[HSE06 hybrid DFT] wurtzite GaN, Rhᵢ center, charge 0, spin 1/2, about C1 symmetry, nucleus: Ga with 4 N at 1.85 to 1.95 Å, 3.52 Å from the atom with the most spin (remark: the isotropic part lacks core polarization): smallest-magnitude principal value of the ⁶⁹Ga hyperfine tensor = 45.8 MHz, intermediate-magnitude principal value of the ⁶⁹Ga hyperfine tensor = 47.0 MHz, ⁶⁹Ga A-tensor eigenvalue of largest magnitude = 65.3 MHz
[HSE06 hybrid DFT] beta-Ga₂O₃, substitutional vanadium on the gallium site, charge 0, spin 1, on the Ga site with 6 O at a mean 2.00 Å, about Cs symmetry, nucleus: Ga with 6 O at 1.94 to 2.08 Å, 3.11 Å from the atom with the most spin, mean of 2 alike (remark: the isotropic part lacks core polarization): smallest-magnitude principal value of the ⁶⁹Ga hyperfine tensor = 17.4 MHz, intermediate-magnitude principal value of the ⁶⁹Ga hyperfine tensor = 17.4 MHz, ⁶⁹Ga A-tensor eigenvalue of largest magnitude = 19.7 MHz